Calculated properties

C on Si's site next to N on O's site in alpha-quartz SiO2 in P3221 (charge 0, spin 1/2, about C1 symmetry, nucleus: O with 2 Si at 1.61 Å, 2.74 Å from the atom with the most spin) was studied in hybrid DFT (HSE06), where its integrated p spin density inside the atomic PAW sphere equals 0.023 electrons.
Interstitial Co (Co$_{\mathrm{i}}$) in monoclinic hafnium dioxide in #14 (charge 0, spin 1/2, about C1 symmetry, nucleus: O with 1 Co at 2.01 Å and 3 Hf at 2.12 to 2.16 Å, 2.01 Å from the atom with the most spin) was studied in hybrid DFT (HSE06), where its integrated p spin density inside the atomic PAW sphere equals 0.015 electrons.
Within hybrid DFT (HSE06), a native Al interstitial (Al$_{\mathrm{i}}$) in α-aluminium oxide (charge +2, spin 1/2, about C3 symmetry, nucleus: O with 4 Al at 1.83 to 2.01 Å, 2.29 Å from the atom with the most spin, mean of 3 alike) (remark: this charge is never the stable one) is found to have an integrated p spin density inside the atomic PAW sphere of 0.077 electrons.